crystal & symmetry & method & theoretical whole band gap of the insulating spin [eV] \\
\hline
LiAg2RuF8 (lithium silver ruthenium fluoride) & P2/m, no. 10 & r2SCAN meta-GGA & 2.09 \\